Simulation summary

Crystal	Symmetry	Theory	Result
Sb3TeI4Cl3	P3m1, No. 156	vdW-DF3-opt2	calculated energy band gap 1.54 eV
Cr2Si2O7	C2/m, No. 12	r²SCAN	V/N 10.4 Å³/atom
In3Te4	R-3m, No. 166	r²SCAN+rVV10	elongation of the equilibrium crystal habit 1; Wulff shape flatness 2.77; area fraction of the dominant facet family in the Wulff shape 55 %; average surface energy of the equilibrium crystal shape 0.27 J m-2; energy of formation of a 5 nm nanocrystal -0.321 eV/atom; equilibrium morphology sphericity 0.76
Mn3(BO3)2	Pnnm	r²SCAN+U	lowest formation energy of an A_B + B_A antisite defect pair 3.50 eV